First-principles data

[r2SCAN] BeCN2 (I-42d, no. 122), 300 K: median mean free path of heat carriers = 44 nm, median group velocity of heat-carrying phonons = 4.5 km s⁻¹, median heat-carrier lifetime = 9.4 ps
[r2SCAN] K2C2O4·H2O (C2/c, no. 15): rms vibrational amplitude of K in the a direction at 298 K = 0.167 Å, r.m.s. amplitude of vibration of potassium parallel to the b axis at 298 K = 0.149 Å, 298 K rms displacement ⟨u_c²⟩^(1/2) of potassium atoms = 0.143 Å, rms vibrational amplitude of H in the a direction at 298 K = 0.210 Å, r.m.s. amplitude of vibration of hydrogen parallel to the b axis at 298 K = 0.185 Å, 298 K rms displacement ⟨u_c²⟩^(1/2) of hydrogen atoms = 0.182 Å
[r²SCAN+rVV10] AgRbSe3Th (Cmcm, no. 63): rms vibrational amplitude of Rb in the a direction at 298 K = 0.137 Å, r.m.s. amplitude of vibration of rubidium parallel to the b axis at 298 K = 0.133 Å, 298 K rms displacement ⟨u_c²⟩^(1/2) of rubidium atoms = 0.177 Å, rms vibrational amplitude of Ag in the a direction at 298 K = 0.131 Å, r.m.s. amplitude of vibration of silver parallel to the b axis at 298 K = 0.151 Å, 298 K rms displacement ⟨u_c²⟩^(1/2) of silver atoms = 0.111 Å
[r²SCAN + spin-orbit coupling] I2O15S4 (P1, no. 1), mobile electrons: largest ratio of power factor to scattering time at room temperature = 21 ×10¹⁰ W/(m K² s), largest ratio of power factor to scattering time at 600 K = 28 ×10¹⁰ W/(m K² s), largest ratio of power factor to scattering time at 900 K = 32 ×10¹⁰ W/(m K² s)
[r²SCAN and r²SCAN+rVV10] MgSe2Zn (P-4m2, no. 115) (remark: signs depend on the cell's orientation): lattice-mediated part of the Pockels coefficient r13 = 0.06 pm/V, lattice-mediated part of the Pockels coefficient r51 = -0.21 pm/V
[r²SCAN + spin-orbit coupling] C6H8BKN4 (Cmc21, no. 36), hole carriers (remark: The holes are so heavy that they may hop rather than move in bands, which the calculation assumes): thermoelectric power (TEP) at room temperature with doping of 1e+18 per cubic centimetre = 802 μV/K, thermoelectric power (TEP) at room temperature with doping of 1e+19 per cubic centimetre = 604 μV/K, thermoelectric power (TEP) at room temperature with doping of 1e+20 per cubic centimetre = 406 μV/K, thermoelectric power (TEP) at room temperature with doping of 1e+21 per cubic centimetre = 211 μV/K
[r2SCAN] Ir3Zr5 (P63/mcm, no. 193) (remark: without LO-TO splitting): highest-frequency Γ mode without LO–TO splitting = 284 1/cm
[r2SCAN] CsF6ORe (P21/c, no. 14): static k value = 6.1
[r²SCAN+U] BaCr2GaO8 (P-3, no. 147) (remark: has imaginary modes; may be too low, without LO-TO splitting): highest lattice vibrational frequency = 997 1/cm
[HSE06 + spin-orbit coupling] Ag2AlBSe4 (I-4, no. 82), hole carriers: largest ratio of power factor to scattering time at room temperature = 25 ×10¹⁰ W/(m K² s), largest ratio of power factor to scattering time at 600 K = 52 ×10¹⁰ W/(m K² s), largest ratio of power factor to scattering time at 900 K = 64 ×10¹⁰ W/(m K² s)
[r²SCAN + spin-orbit coupling] Mo2S2Se4W (P3m1, no. 156), mobile electrons (remark: The undoped crystal's own electrons and holes change the coefficient by 10 μV/K or more up to 10¹⁸ per cm³ at 900 K, and the second set's often at heavier doping and lower temperature too. Those values hang on the gap, and on giving electrons and holes the same relaxation time. r2SCAN usually makes a gap too narrow. HSE06 gives these bands a gap of 1.13 eV): thermoelectric power (TEP) at 600 K with doping of 1e+18 per cubic centimetre = -529 μV/K, thermoelectric power (TEP) at 600 K with doping of 1e+19 per cubic centimetre = -332 μV/K, thermoelectric power (TEP) at 600 K with doping of 1e+20 per cubic centimetre = -141 μV/K, thermoelectric power (TEP) at 600 K with doping of 1e+21 per cubic centimetre = -74 μV/K
[r²SCAN+U and HSE06] HfMnO6Pt (P42nm, no. 102) (remark: signs depend on the cell's orientation): piezoelectric modulus d15 = -1.9 pC/N, piezoelectric modulus d31 = -0.8 pC/N, piezoelectric modulus d33 = 2.0 pC/N